RbV2AsO8 (P-3, no. 147)
functional: r2SCAN meta-GGA
E_f: -2.15 eV per atom

Hf3TiN4 (Pm-3m, no. 221)
functional: r2SCAN meta-GGA
E_f: -1.88 eV per atom

Sr2Pt2O7 (Fd-3m, no. 227)
functional: r2SCAN meta-GGA
E_f: -1.51 eV per atom

Ca2AlTaO6 (P21/c, no. 14)
functional: r2SCAN meta-GGA
E_f: -3.37 eV per atom

Pb2PuI6 (C2/m)
functional: r2SCAN+rVV10
E_f: -0.94 eV per atom

Cs3Hg2PaSe6 (C2/m, no. 12)
functional: r2SCAN+rVV10
E_f: -1.13 eV per atom

tetragonal rubidium hexaiodotellurate(IV) (P4/mnc, no. 128)
functional: r2SCAN+rVV10
E_f: -0.89 eV per atom

PbBi6PtI12 (R-3)
functional: r2SCAN+rVV10
E_f: -0.49 eV per atom

Pd3PtAu12 (P4/mmm)
functional: r2SCAN meta-GGA
E_f: -0.06 eV per atom

TlCuHgBr4 (P21/m)
functional: r2SCAN+rVV10
E_f: -0.58 eV per atom

Hf4O (R-3, no. 148)
functional: r2SCAN meta-GGA
E_f: -1.18 eV per atom

CoNi12Ge3 (P4/mmm, no. 123)
functional: r2SCAN meta-GGA
E_f: -0.17 eV per atom